DFT results

DFT (r2SCAN) predicts that Al₃CuCo [I4mm] (remark: doubtful: a missing or small moment may come from starting with too little spin, or none) has a formation energy of -0.27 eV atom⁻¹.
HSE06+D3(BJ) gives C10H8N2O2Te [P-1] a formation energy of -0.02 eV atom⁻¹.
BLYP gives Al₂Fe₂La₂C [C2/m] (remark: doubtful: it includes the strain energy of another functional's geometry) a formation energy of -0.36 eV atom⁻¹.
MACE-MPA-0 (machine-learned potential) gives Zn₄STe₃ [R3m] a formation energy of -0.53 eV atom⁻¹.
DFT (LDA) gives YNaRbCsCl₆ [F-43m] a formation energy of -2.33 eV atom⁻¹.
DFT (PBEsol) predicts that CsBe4As3 [P4/mmm] has a formation energy of -0.25 eV atom⁻¹.
rev-vdW-DF2 predicts that MoPt₃Se₆Te₂ [Pmm2] has a formation energy of -0.10 eV atom⁻¹.
MS-PBEl predicts that C₁₀H₆Br₂AuI₄N₂ [P-1] (remark: doubtful: it includes the strain energy of another functional's geometry) has a formation energy of 0.09 eV atom⁻¹.
DFT (LDA) gives HgAg₂SiS₃Se [Cm] (remark: doubtful: it includes the strain energy of another functional's geometry) a formation energy of -0.36 eV atom⁻¹.
PET-MAD-S 1.6 (machine-learned potential) predicts that RuTiTa₆ [I4/mmm] has a formation energy of -0.14 eV atom⁻¹.
WC predicts that BiMnLi [P4/nmm] (remark: not the ground state; doubtful: it includes the strain energy of another functional's geometry) has a formation energy of 0.16 eV atom⁻¹.
PET-OMAD-S (machine-learned potential) predicts that TaZr₄C₅ [I4/m] has a formation energy of -0.93 eV atom⁻¹.
BEEF-vdW predicts that WHfS₄ [C2/m] has a formation energy of -1.01 eV atom⁻¹.
DFT (r2SCAN) gives VNi3Se4 [Ima2] (remark: doubtful) a formation energy of -0.43 eV atom⁻¹.
vdW-DF3-opt2 predicts that P₂Se₃ [P-3m1] has a formation energy of 0.03 eV atom⁻¹.
DFT (PBEsol) predicts that W₅Ta [C2/m] has a formation energy of -0.07 eV atom⁻¹.